{"formula": "BaNiAs", "sg": "P-6m2", "xc": "PET-OMat-S (machine-learned potential)", "polycrystalline shear modulus in the Voigt-Reuss-Hill approximation [GPa]": 28.94, "Young's modulus (Voigt–Reuss–Hill average) [GPa]": 74.62, "single-crystal elastic constant C11 [GPa]": 107.2, "single-crystal elastic constant C12 [GPa]": 54.80, "single-crystal elastic constant C13 [GPa]": 24.69, "single-crystal elastic constant C33 [GPa]": 110.7}
{"formula": "ordered W0.5Mo0.5S2", "sg": "P-6m2, No. 187", "case": "under uniaxial strain of -1% in the [11-20] direction", "xc": "r²SCAN+rVV10", "strain-induced change in total energy [meV/atom]": 1.369, "σ_uniaxial (tensile > 0) [GPa]": -2.379}